DFT results

Formula	Space group	System	Functional	Remark	Result
SiC	P63mc	interstitial Cu at the stacking fault (4,1) on (0001), 4H polytype, Zhdanov numbers counted towards the Si face, charge +1, relative to its lowest site in the bulk on the polar fault's lower-energy side	r2SCAN (VASP)	not checked against measurements; uncertain by about 0.005 eV from the potential step across the fault	relative defect energy ΔE at a site neighbouring 4 C, 1.0 Å from the fault mid-plane on the anion-face side 0.055 eV; relative energy of the site coordinated by 4 Si and 6 C atoms, 1.0 Å from the fault centre towards the cation-terminated face 1.703 eV; site energy at 1.6 Å from the fault center toward the cation face, next to 4 C 0.107 eV; site energy at 1.6 Å from the fault center toward the anion face, next to 4 Si and 6 C 1.657 eV; relative defect energy ΔE at a site neighbouring 4 C, 3.5 Å from the fault mid-plane on the anion-face side 0.009 eV; site energy at 4.0 Å from the fault center toward the anion face, next to 4 Si and 6 C 1.638 eV
gallium arsenide	F-43m, No. 216	tin on an arsenic site at an antiphase domain boundary lying on (110), after sliding sideways from the ideal structure, charge -1, relative to its site in the bulk	r2SCAN (VASP)	not checked against measurements; the reference site may not be converged	site energy at 1.1 Å from the fault center with 1 As and 3 Ga neighbors -0.543 eV; segregation energy at a site with 4 gallium neighbours, 3.0 Å from the fault centre 0.081 eV; segregation energy at a site with 4 gallium neighbours, 5.0 Å from the fault centre -0.030 eV; segregation energy at a site with 4 gallium neighbours, 7.0 Å from the fault centre 0.064 eV
GaP	F-43m	Zr on Ga's site at the antiphase boundary on (110), after sliding sideways from the ideal structure, charge +1, relative to its site in the bulk	HSE06 on r2SCAN geometries (VASP)	not checked against measurements; the reference site may not be converged	site energy at 0.9 Å from the fault center with 3 P and 1 Ga neighbors 0.583 eV; segregation energy at a site with 4 phosphorus neighbours, 2.9 Å from the fault centre -0.127 eV
silicon	Fd-3m, No. 227	Sb substituting for Si at an intrinsic stacking fault (ISF) on (111), charge +1, relative to its site in the bulk	PBEsol on rescaled r2SCAN geometries (VASP)	not checked against measurements; may be wrong, to judge by measurements	site energy at 0.4 Å from the fault center (hexagonal stacking) -0.042 eV; site energy at 2.8 Å from the fault center (hexagonal stacking) -0.037 eV
germanium	Fd-3m, No. 227	Pt interstitial at the (111) CTB, charge 0, relative to its lowest site in the bulk	HSE06 on r2SCAN geometries (VASP)	not checked against measurements	segregation energy at a site with 6 germanium neighbours, 1.6 Å from the fault centre -0.143 eV
aluminum	Fm-3m, No. 225	W substituting for Al at the (111) coherent twin boundary, relative to its site in the bulk	r2SCAN (VASP)	not checked against measurements; the reference site may not be converged	site energy at 0.0 Å from the fault center (hexagonal stacking) -0.066 eV; site energy at 2.3 Å from the fault center (cubic stacking) 0.204 eV; site energy at 4.6 Å from the fault center (cubic stacking) 0.041 eV; site energy at 6.9 Å from the fault center (cubic stacking) 0.068 eV
Ru	Fm-3m	Ir on Ru's site at the intrinsic stacking fault on (111), relative to its site in the bulk	r2SCAN (VASP)	not checked against measurements	site energy at 1.1 Å from the fault center (hexagonal stacking) 0.182 eV; site energy at 3.2 Å from the fault center (cubic stacking) 0.052 eV; site energy at 5.4 Å from the fault center (cubic stacking) -0.001 eV; site energy at 9.8 Å from the fault center (cubic stacking) -0.008 eV